Calculated properties

Compound & Theory & Remark & Result \\
\hline
fcc Au (111) on tetragonal SnO$_{2}$ (100), coincidence cell 3 & r²SCAN+rVV10 & this method failed a lab check: work of separation & work of separation 0.805 J/m² \\
cubic CuI (110) on tetragonal CdSiAs$_{2}$ (101) & r²SCAN+rVV10 & - & work of separation 0.392 J/m²; shortest distance across 2.31 Å; interface dipole -0.163 eV \\
cubic NaBr (100) on kesterite Cu$_{2}$ZnGeTe$_{4}$ (001) & r²SCAN+rVV10 & - & work of separation 0.338 J/m²; shortest distance across 2.68 Å; interface dipole -0.808 eV \\
P4132 Ta3Al2C(100) on P-421m AgYTe2(001) & r²SCAN+rVV10 & this method failed a lab check: work of separation & work of separation 1.88 J/m² \\
rhombohedral Ba$_{3}$Nb$_{2}$O$_{8}$ (01$\bar{1}$2) on cubic Si (100), coincidence cell 2 & r²SCAN+rVV10 & - & work of separation 1.17 J/m²; shortest distance across 1.69 Å; interface dipole -1.42 eV \\
tetragonal TaMoN (001) on hexagonal AlN (10$\bar{1}$0) & r²SCAN+rVV10 & this method failed a lab check: work of separation & work of separation 1.79 J/m² \\
Fm-3m LiI(100) on F-43m GaSb(110) & r²SCAN+rVV10 & - & work of separation 0.279 J/m²; shortest distance across 2.92 Å; interface dipole -0.453 eV \\
cubic KMgF$_{3}$ (110) on tetragonal SnO$_{2}$ (100) & r²SCAN+rVV10 & - & work of separation 1.51 J/m²; shortest distance across 2.07 Å; interface dipole -1.14 eV \\
1T-PdTe$_{2}$ (0001) on rhombohedral GaF$_{3}$ (01$\bar{1}$2) & r²SCAN+rVV10 & this method failed a lab check: work of separation & work of separation 0.269 J/m² \\
MAX-phase Ti$_{2}$GaN (0001) on hexagonal AlN (11$\bar{2}$0), coincidence cell 4 & r²SCAN+rVV10 & this method failed a lab check: work of separation & work of separation 2.95 J/m² \\
trigonal SrSb$_{2}$O$_{6}$ (10$\bar{1}$1) on rhombohedral MgB$_{9}$N (10$\bar{1}$1) & r²SCAN+rVV10 & - & work of separation 2.81 J/m²; shortest distance across 1.43 Å; interface dipole 0.188 eV \\
orthorhombic perovskite NaMgF$_{3}$ (101) on rhombohedral RbLaO$_{2}$ (10$\bar{1}$4) & r²SCAN+rVV10 & - & work of separation 1.59 J/m²; shortest distance across 2.05 Å; interface dipole 1.79 eV \\
trigonal SnS$_{2}$ (0001) on tetragonal PtS (110) & r²SCAN+rVV10 & - & work of separation 0.438 J/m²; shortest distance across 2.34 Å; interface dipole -0.802 eV \\
cubic VN (100) on orthorhombic CoAsS (010) & r²SCAN+rVV10 & this method failed a lab check: work of separation & work of separation 1.11 J/m² \\
Fm-3m ZrN(100) on P63/mmc Re(0001) & r²SCAN+rVV10 & - & work of separation 3.01 J/m²; shortest distance across 2.17 Å; contact potential -2.88 eV \\
InSe (0001) (P6$_{3}$/mmc) on monoclinic In$_{6}$S$_{7}$ (101) & r²SCAN+rVV10 & - & work of separation 0.213 J/m²; shortest distance across 3.16 Å; interface dipole -0.379 eV \\
Ta(110) on HfO2(100) (polar orthorhombic hafnia structure) & r²SCAN+rVV10 & this method failed a lab check: a work of adhesion's change between two substrates & work of separation 2.56 J/m²; work of adhesion (at most twice the metal's surface energy) 2.56 J/m²; contact angle 95.9 degrees \\
Pnma NiSi(001) on R-3c Ga2O3(01-12) & r²SCAN+rVV10 & this method failed a lab check: work of separation & work of separation 1.95 J/m² \\
Pm-3m BaZrO3(110) on Pm-3m BaSnO3(110), fit 2 & r²SCAN+rVV10 & - & work of separation 3.41 J/m²; shortest distance across 2.05 Å; interface dipole -0.254 eV \\
cubic SrTe (100) on hexagonal MgTe (10$\bar{1}$0) & r²SCAN+rVV10 & - & work of separation 0.426 J/m²; shortest distance across 2.88 Å; interface dipole -1.40 eV \\
cubic CaS (100) on tetragonal LaOF (001) & r²SCAN+rVV10 & - & work of separation 1.42 J/m²; shortest distance across 2.19 Å; interface dipole -1.29 eV \\
P41212 SiO2(001) on R-3m MgCN2(01-12) & r²SCAN+rVV10 & - & work of separation 1.54 J/m²; shortest distance across 1.79 Å; interface dipole 3.77 eV \\
orthorhombic PtGe$_{2}$ (110) on antifluorite Na$_{2}$Te (110) & r²SCAN+rVV10 & this method failed a lab check: work of separation & work of separation 0.555 J/m² \\
F-43m ZnS(110) on P63/mmc CuScO2(11-20) & r²SCAN+rVV10 & - & work of separation 0.940 J/m²; shortest distance across 2.04 Å; interface dipole 1.56 eV \\